Simulation summary

## orthorhombic GaAl2N3 [Imm2, orthorhombic], in the unit cell of ScAl2N3
r²SCAN results
εs: 9.6

## triclinic Al3Ga5Si4O20 [P1, triclinic]
r²SCAN results
εs: 8.2

## β-Lu2Si2O7, under biaxial strain of -3% in the (100) plane
PBEsol results
εs: 9.1

## MgAg2SiSe2S2 [Pc]
PBEsol results
remark: doubtful
εs: 9.0

## rhombohedral KPt2Se3 [R-3m, rhombohedral]
PBEsol results
remark: doubtful
εs: 12.8

## monoclinic Fr2AgAuS2 [C2/m, monoclinic]
r²SCAN+D3(BJ) results
εs: 7.3

## trigonal NaPbIrH6 [P3m1, trigonal]
PBEsol results
εs: 25.1

## HfSnO4 [Pmn21]
PBEsol results
εs: 23.1

## triclinic AgInCl3Br [P1, triclinic]
r²SCAN results
εs: 5.6

## tetragonal SrS3 [P-42_1m, tetragonal]
r²SCAN+D3(BJ) results
εs: 12.6

## monoclinic Rb2Zn2OSeS [Cm, monoclinic]
GAM results
εs: 12.1

## monoclinic Sc2Se3 [C2/m, monoclinic]
PBEsol results
remark: doubtful
εs: 22.8